First-principles data

vapor-phase oxidative addition (OA) step Mo(CH2CHCHCH2)2 + HI → MoH(CH2CHCHCH2)2I; ωB97X-D3(BJ) (remark: a species has a lower, rearranged form); I···H separation in the product after cleavage of this bond 3.21 Å; MBO(I···H) for the cleaved bond in the product 0.00; newly formed Mo–I bond distance in the product 2.70 Å; Mo–I Mayer bond order in the product (new bond) 1.03; newly formed Mo–H bond distance in the product 1.66 Å; Mo–H Mayer bond order in the product (new bond) 0.86
the reactant complex of the gas-phase oxidative addition IrCl(CO)2 + HI → IrHClI(CO)2, singlet; ωB97X-D3(BJ); d(I–H) for the bond broken by the reaction 1.62 Å; MBO of the I–H bond that breaks in the reaction 0.93; Ir–I separation for the bond created by the reaction 2.66 Å; bond order (Mayer) of the Ir–I bond formed on going from reactants to products 0.48; Ir–H separation for the bond created by the reaction 3.14 Å; bond order (Mayer) of the Ir–H bond formed on going from reactants to products 0.00